Formula & Space group & Case & Method & Remark & Result & experiment \\
\hline
K2TeBr4I2 & C2/m & (001) surface, 19.3 Å film & GAM & - & ionization potential 5.82 eV & - \\
Cr23C6 & Fm-3m & - & MS0 & - & enthalpy of formation 0.21 eV/atom & formation enthalpy = -327 kJ/mol (298 K) \\
Na4OI2 & I4/mmm & (100) surface, 4.6 Å film & PBEsol & - & surface energy σ 0.26 J m⁻² & - \\
Rb$_{2}$KNaCu$_{2}$As$_{2}$ & Pm & - & PBEsol & - & longitudinal wave speed c$_{L}$ in a polycrystal 2.882 km/s; polycrystalline transverse sound velocity 1.488 km/s; Debye temperature (elastic) 164.2 K & - \\
thortveitite-type Sc$_{2}$Ge$_{2}$O$_{7}$ & - & Cu$_{Ge}$ center, substitution level 1/8 & HSE06 & - & unit-cell parameter a 6.405 Å; lattice parameter b 8.807 Å; cell parameter along the c axis 4.961 Å; average nearest-neighbor distance at the 4-coordinate dopant site 1.809 Å; per-atom volume change ΔV/V$_{0}$ 0.038 % & - \\
Sr$_{2}$AlGeAs(100) surface & P2$_{1}$/m & 14.6 Å thin film & optB86b-vdW & - & ionization potential 3.20 eV & - \\
Mn$_{3}$Fe$_{2}$Co & - & thin film exposing the (010) face, ≈8-Å-thick layer with the outermost Mn substituted by Pt, indices in the ordered crystal's lattice basis & r²SCAN & doubtful: the cells may be in different spin or electronic states, so their differences needn't come from the stated change & spin polarization near the Fermi level -13.01 %; maximum local spin moment 3.631 Bohr magnetons & - \\
MnRuSe$_{2}$ & P$\bar{4}$m2 & isolated sheet, N = 2 layers & HSE06+D3(BJ) & doubtful: this k-mesh is coarse for a metal & vacuum work function 4.66 eV & - \\